KFe₂As₂ (I4/mmm, no. 139) / DFT-PBEsol / density of states within about 0.2 eV of the Fermi level 0.834 states/eV per atom / spin polarisation near the Fermi level -64.72 % / largest spin moment on one atom 0.814 μB
IrRhAl2 (P4/mmm) / DFT (LDA) / density of states within about 0.2 eV of the Fermi level 0.288 states/eV per atom / mean Fermi velocity 4.456 10⁵ m/s